Calculated properties

Compound, Symmetry, Theory, L*, a*, "CIELAB b* (+ yellow, − blue)", C*ab
tetragonal Sc2FePdC, P4/mmm, DFT (r2SCAN), 73, -1, 4, 4
Ba2Ga4Al, P21/m, DFT (r2SCAN), 82, -1, -1, 1
pyrochlore In2Ir2O7, -, DFT (r2SCAN), 51, -3, -7, 7
tetragonal Cr2BeB2, P4/mbm, DFT (r2SCAN), 79, -2, 1, 2
orthorhombic Ta3GaC, Cmcm, DFT (r2SCAN), 77, 1, 5, 5
Zr2TaIr3, Immm, DFT (r2SCAN), 76, 1, -2, 2
hexagonal Nb4SnC2Se, P-6m2, DFT (r2SCAN), 78, 0.00, 10, 10
hexagonal SrCo3Ge2, P63/mmc, DFT (r2SCAN), 74, 7, 5, 8
hexagonal LaAu2Ga3, P6/mmm, DFT (r2SCAN), 83, 3, 3, 4
Mg6IrPt5, Cmmm, DFT (r2SCAN), 84, 2, 4, 4
Sr2Au5Zn5, Pmmm, DFT (r2SCAN), 88, -1, 5, 5
rhombohedral LaYTe2, R3m, r2SCAN+rVV10, 52, 4, 4, 6
YNi4CuSn2, R-3m, DFT (r2SCAN), 80, -4, 8, 8
cubic YCu5, F-43m, DFT (r2SCAN), 82, -3, 5, 6
tetragonal Y2Pt4InGe3, P-4m2, DFT (r2SCAN), 73, 4, 6, 8
ScCo4In, F-43m, DFT (r2SCAN), 80, 4, 2, 4
orthorhombic Ca3Zn2Ge3, Cmcm, DFT (r2SCAN), 78, 3, -3, 4
cubic NiRuAl2, Fm-3m, DFT (r2SCAN), 75, 1, 2, 3
monoclinic LaMoB3, P21/m, DFT (r2SCAN), 76, 1, 0.00, 1
Sc2Mg6Zr, P6/mmm, DFT (r2SCAN), 85, -5, 10, 11
orthorhombic Cu6SnGe, Pmm2, DFT (r2SCAN), 79, -3, -4, 5
cubic HfZrIrCu, F-43m, DFT (r2SCAN), 72, 5, 18, 18
hexagonal Nb5Ge3, P63/mcm, DFT (r2SCAN), 78, 2, 3, 3
tetragonal Hf3ZrCu2, P4mm, DFT (r2SCAN), 78, 1, -4, 4